First-principles data

When MoV2N (C2/m) is calculated with PBEsol, the formation energy is -0.68 eV/atom.
We ran PBEsol on RbNaCdSnCl6 (R3) and found that its formation energy is -1.42 eV/atom.
We ran LDA on CdWN2 (P63/mmc) (remark: doubtful: it includes the strain energy of another functional's geometry) and found that its formation energy is -0.64 eV/atom.
When LiPd2Sn (Fm-3m) is calculated with r2SCAN, the formation energy is -0.65 eV/atom.
When GaY4N5 (Imm2) is calculated with r2SCAN, the formation energy is -1.38 eV/atom.
We ran PBEsol on Ta5VCN5 (P3m1) and found that its formation energy is -1.14 eV/atom.
We ran PBEsol on MgHg2Zn5S8 (P3m1) and found that its formation energy is -0.72 eV/atom.
When Lu2SiO5 (C2/c) is calculated with WC (remark: doubtful: it includes the strain energy of another functional's geometry), the formation energy is -3.30 eV/atom.
When WVTe4 (P-6m2) is calculated with r2SCAN+rVV10, the formation energy is -0.24 eV/atom.
We ran rSCAN on AuCuHgSnS4 (I-4) (remark: doubtful: it includes the strain energy of another functional's geometry) and found that its formation energy is -0.30 eV/atom.
When MgAgSe2O6 (C2/m) is calculated with r2SCAN+D3(BJ), the formation energy is -1.13 eV/atom.
When ZrNbMoPd (F-43m) is calculated with PBEsol, the formation energy is -0.22 eV/atom.
We ran r2SCAN on BaSn3Te4 (Cmmm) and found that its formation energy is -0.67 eV/atom.
When LiRuBr6 (R-3) is calculated with LDA (remark: not the ground state; doubtful: it includes the strain energy of another functional's geometry), the formation energy is -0.78 eV/atom.
When MgAuCuSn (F-43m) is calculated with PBEsol, the formation energy is -0.17 eV/atom.
We ran PET-OMat-S (machine-learned potential) on Hf2VC2 (R-3m) and found that its formation energy is -0.61 eV/atom.
We ran LDA on PbB2ZrS5O (P1) and found that its formation energy is -1.13 eV/atom.
We ran vdW-DF2 on SrCa2Mg6Sb6 (P-31m) and found that its formation energy is -0.79 eV/atom.
We ran r2SCAN+D3(BJ) on Zn6S2SeTe3 (P3m1) and found that its formation energy is -0.68 eV/atom.
We ran r2SCAN on HfSnO4 (I-4m2) and found that its formation energy is -2.84 eV/atom.
When Ta4W2Ru3 (P-3m1) is calculated with LDA, the formation energy is -0.10 eV/atom.
We ran SevenNet-l3i5 (machine-learned potential) on CuZn2BS4 (I-4) and found that its formation energy is -0.55 eV/atom.
When SrIrNiB2 (I-4m2) is calculated with MACE-MPA-0 (machine-learned potential), the formation energy is -0.40 eV/atom.
We ran rev-vdW-DF2 on TaNbMo3 (R3m) (remark: doubtful: it includes the strain energy of another functional's geometry) and found that its formation energy is -0.14 eV/atom.